Simulation summary

CH8N4O4Te [P-1, No. 2], +2% biaxial strain in (100), no Poisson relaxation / RS-DDH / calculated band gap E_g: 6.28 eV
PbCd4Se5 [Imm2], -4.5% uniaxial strain along [001], other dimensions held / HSE06 / calculated band gap E_g: 2.01 eV